Crystal, Space group, Theory, Magnetic moment [μB/atom]
LaAg2BiTe4, P2/m, r2SCAN+rVV10, 0.00
manaksite (KNaMnSi4O10), -, r2SCAN+U, 0.00
tetragonal MgCuSi, No. 129, r²SCAN, 0.00
tetragonal LiPd2B2, No. 139, r²SCAN, 0.00
trigonal Mg13TlPb5, No. 156, r²SCAN, 0.00
monoclinic Sr4SiI3Br, No. 12, r²SCAN, 0.00
tetragonal vanadyl molybdate (VMoO5), No. 85, r²SCAN, 0.00
(HClO)(IClO), P21, r2SCAN+D4, 0.00
trigonal K3As5O9, No. 157, r²SCAN, 0.00
LiMnP, P4222, r2SCAN+rVV10, 0.00
orthorhombic RbKHgBr4, No. 63, r²SCAN, 0.00
tetragonal barium zincate (BaZnO2), No. 122, HSEsol, 0.00